First-principles data

Q: What does r2SCAN+U give for BiCrO$_{4}$ (Fddd)?
A: The resistivity × MFP, worst axis is 737 ×10⁻¹⁶ Ω m² and the spin polarization P of the electric current is 100 %.

Q: What does r2SCAN give for Fe5Ni3 (Fmmm)?
A: The resistivity × MFP, worst axis is 9.82 ×10⁻¹⁶ Ω m² and the spin polarization P of the electric current is 73 %.

Q: What does r2SCAN give for LaMgN$_{3}$ (P$\bar{1}$)?
A: The resistivity × MFP, worst axis is 350 ×10⁻¹⁶ Ω m².

Q: What does r2SCAN give for LaScAu$_{4}$ (P4/mmm)?
A: The resistivity × MFP, worst axis is 16.9 ×10⁻¹⁶ Ω m².

Task: estimate the r2SCAN+rVV10 result for Sn$_{4}$As$_{3}$Se (C2/m).
Answer: resistivity × MFP, worst axis 11.4 ×10⁻¹⁶ Ω m²

Task: estimate the r2SCAN result for Ca$_{4}$Ni$_{3}$C$_{5}$ (C2/m).
Answer: resistivity × MFP, worst axis 158 ×10⁻¹⁶ Ω m²

Q: What does r2SCAN give for VMn$_{6}$Al$_{5}$ (Immm)?
A: The resistivity × MFP, worst axis is 18.3 ×10⁻¹⁶ Ω m² and the spin polarization P of the electric current is 57 %.

Task: estimate the r2SCAN result for Mg$_{4}$Pd$_{15}$Sn (P4/mmm).
Answer: resistivity × MFP, worst axis 16.3 ×10⁻¹⁶ Ω m²

Task: estimate the r2SCAN+rVV10 result for BaMnZnP (P4/nmm).
Answer: resistivity × MFP, worst axis 72.7 ×10⁻¹⁶ Ω m²

Task: estimate the r2SCAN result for Sr2SnSi (Amm2).
Answer: resistivity × MFP, worst axis 80.5 ×10⁻¹⁶ Ω m²

Q: What does r2SCAN give for NiSnTe (Pca2$_{1}$)?
A: The resistivity × MFP, worst axis is 92.0 ×10⁻¹⁶ Ω m².

Task: estimate the r2SCAN result for V2PtSi2 (P4/mbm).
Answer: resistivity × MFP, worst axis 203 ×10⁻¹⁶ Ω m²